First-principles data

With DD-PBE0 on HSE06 geometries, we obtain for the C–Al complex (C$_{Si}$–Al$_{Si}$) in zinc blende silicon carbide (3C polytype, charge 0, spin 1/2, about Cs symmetry, nucleus: Si with 4 C at 1.88 to 1.93 Å, 3.31 Å from the atom with the most spin, mean of 2 alike) a ∫(ρ↑ − ρ↓) dV over the atom's Voronoi cell of -0.001 electrons.